Computed values

1. TlPS₂TeSe [P1]: r2SCAN (remark: doubtful) mean electronic relative permittivity 8.374, long-wavelength refractive index (mean over directions) 2.894
2. KRbLaYTe4 [P2/m]: r2SCAN mean electronic relative permittivity 5.611, long-wavelength refractive index (mean over directions) 2.369
3. MgGa₂SnN₄ [I-42m]: N12 mean electronic relative permittivity 6.053, long-wavelength refractive index (mean over directions) 2.460
4. baddeleyite-type TaNO, under biaxial strain of -1% in the (001) plane: r2SCAN+D3(BJ)-ATM mean electronic relative permittivity 7.919, long-wavelength refractive index (mean over directions) 2.814